Calculated properties

* NiSiSr [P4/nmm, No. 129]: PBEsol+DMFT largest long-lived d-shell local moment in the paramagnetic state 0.053 μ_B, largest instantaneous d-shell magnetic moment 0.968 μ_B, effective mass enhancement 1.110
* AgCl$_{6}$IrK$_{2}$ [P$\bar{3}$m1, No. 164]: GGA-PBEsol lowest Γ-point phonon frequency excluding acoustic modes (imaginary reported as negative) -29.20 cm^-1, direction-averaged optical dielectric constant 3.184, n$_{avg}$ (long-wavelength limit, mean over directions) 1.784
* GeNb$_{2}$ [P$\bar{6}$2m, No. 189]: AM05 DOS within ~0.2 eV of E$_{F}$ 0.959 states/eV per atom
* MgOY$_{3}$ [Pm$\bar{3}$m, No. 221]: HISS polycrystalline shear wave velocity 3.510 km s⁻¹, Debye temperature from elastic wave velocities 408.4 K
* CdGeLi$_{2}$S$_{2}$Se$_{2}$ [C2, No. 5]: GGA-PBEsol Debye temperature from elastic wave velocities 238.3 K
* O$_{3}$ScV [R3c, No. 161]: OFR2 net spin moment 0.40 Bohr magnetons per atom
* Pd5Zn [C2/m]: GGA-PBEsol DOS within ~0.4 eV of E$_{F}$ 1.118 states/eV per atom
* M'-LuO$_{4}$Ta [P2/c, No. 13], (100) plane strained biaxially by +2.4%: HSE computed VBM–CBM gap 5.94 eV
* GaNbNi$_{2}$ [Immm, No. 71]: HSE V/N 13.0 Å3/atom
* Hf$_{2}$Sn [I4/mcm, No. 140]: HSE12s DOS within ~0.2 eV of E$_{F}$ 0.268 states/eV per atom
* RhSi$_{2}$Y$_{2}$ [P4/mbm, No. 127]: AM05 enthalpy of formation -0.98 eV/atom
* AlGaSe$_{3}$ [Cc, No. 9]: r²SCAN calculated density 3.958 g/cc, mean nearest-neighbour distance 2.377 Å, lattice constant a 10.05 Å, lattice constant b 10.04 Å, c-axis lattice parameter 7.477 Å, angle between the a and c axes of the conventional cell 132.1 °